1. oxygen chemisorbed on a one-atom-thick rhenium overlayer on iridium on the (111) face of palladium at -4.9 percent strain: r2SCAN (our DFT code, four layers) E<sub>ad</sub> of O at 1/4 ML coverage -3.25 eV, adsorption energy E<sub>ads</sub> of the O added between 1/4 and 1/2 ML -3.20 eV
2. a (20-21) grain boundary in Ru: DFT (r2SCAN) boundary energy γ 1.014 J/m^2, grain boundary expansion 0.103 angstrom, specific grain boundary resistance 0.479 fΩ m²
3. interfacial B diffusing along the Se-Si(IV)-O pathway at SiO<sub>2</sub>/Si(001) with one O replaced by Se (model B, around site no. 27, θ(Si-O-Si) = 153° and 144°): r2SCAN (VASP, relaxed, force limit: 0.015, spin orbit: False) reaction energy of the hop 1.22 eV
4. P in a void of the film (site 2, with 3 Ti and 5 Si as neighbours) at a contact of amorphous Ti0.50Si0.50 on Si, sample 23: a tunnelling model on HSE06 + spin-orbit coupling log10(ρc [Ω·cm²]) -8.86
5. Si hopping along Al(for Si⁰)-Si¹⁺-O at a Si(110)/SiO2 interface, model E (entry 58: Si-Si 2.35 Å, Si-O-Si 147°): r2SCAN (VASP, on a learned potential's structure, mesh: 2) E<sub>mig</sub> 1.45 eV
6. O<sub>2</sub> on Ni(111) at an oxygen coverage of 1/4 ML: the mean of r2SCAN and BEEF-vdW O<sub>2</sub> dissociation barrier height 0.00 eV, O<sub>2</sub> adsorption energy (dissociative) -2.45 eV, surface work function φ prior to O<sub>2</sub> adsorption 5.97 eV
7. reaction in which BF inserts into the bond between ClH<sub>2</sub>Si and chlorine: MP2 (Psi4, basis: jun-cc-pV(Q+d)Z) ΔE<sub>rxn</sub> -178.45 kJ/mol
8. N-decorated Σ7(123) GB in W (interstitial position 1): r2SCAN (CP2K, on a learned potential's structure, mesh ang: 48, transmission mesh ang: 220) specific grain boundary resistance 1.285 fΩ m²
9. Σ5(310) boundary in Co with co-segregated P (interstitial position 2) and C (open substitutional position): r2SCAN (our DFT code, lead ang: 30, mesh ang: 32, transmission mesh ang: 130) specific grain boundary resistance 1.021 fΩ m²
10. Si migration along the Si⁰–Si¹⁺–O pathway at the Si(001)/SiO<sub>2</sub> interface under -3.0% strain (model A, entry 18, Si–Si distance 2.35 Å, Si–O–Si angle 139°): HSE06 (CP2K, on relaxed structures, arrangements: 3) reaction energy of the hop -0.660 eV
11. Σ3(111) grain boundary in Mo with S at interstitial site 1: r2SCAN (VASP, on a learned potential's structure, cutoff ev: 450, mesh ang: 32, semicore: True) mean segregation energy ΔE<sub>seg</sub> per point defect -2.25 eV
12. elementary O diffusion step along Si–O–Si, with both Si atoms in the +4 oxidation state, in noncrystalline SiO<sub>2</sub> (model A, across 2, 123° Si–O–Si angle): hybrid DFT (HSE06) E<sub>mig</sub> 1.06 eV